Formula  Space group  Method  Density of states within about 0.2 eV of the Fermi level [states/eV per atom]
TiNiGe2  Pmn21  DFT-LDA  0.414